film of FeAl6(001) [Cmcm] on InP(110) [F-43m]
functional: r²SCAN+rVV10
minimum interfacial distance: 2.31 angstrom
interfacial dipole: -0.173 eV

Fm-3m Al(100) on P43212 Cu2S(101)
functional: r²SCAN+rVV10
remark: this method failed a lab check: work of separation
W_sep: 1.73 J m-2

β-In0.25Ga1.75O3–β-Al0.25In0.25Ga1.5O3 heterointerface (substrate: β-Al0.25Ga1.75O3(001))
functional: a dielectric-dependent hybrid + spin-orbit coupling
remark: this method failed a lab check: barrier for holes
VBM of β-In0.25Ga1.75O3 relative to β-Al0.25In0.25Ga1.5O3: 0.0133 eV

F-43m InAs(110) on Fddd SrN6(011)
functional: r²SCAN+rVV10 with HSE06 band edges
VBM of InAs relative to SrN6: 2.37 eV
CBM of InAs relative to SrN6: -2.25 eV